First-principles data

crystal & case & method & remark & log10 of the forward rate constant in s⁻¹ (200 °C) & log10 of the forward rate constant in s⁻¹ (300 °C) & log10 of the forward rate constant in s⁻¹ (400 °C) \\
\hline
reaction Ir(EtCp)(chd)* → Ir(cyclo[CH2CHCHCHCHCH])(EtCp)* + H* on Ir(111) precovered with 5.6 NH per nm² & 1.61 nm² cell, chd: 1,3-cyclohexadiene & harmonic transition-state theory on optB88-vdW//rev-vdW-DF2 & the same calculation in rev-vdW-DF2 missed its lab check on clean surfaces' barriers; the layer rearranges into a lower form than its reference; counts from the reactant's rearranged layer; the search may have missed a lower arrangement of the layer; may be too fast, as any rise to the separated fragments isn't counted & 1.8 & 3.7 & 5.1 \\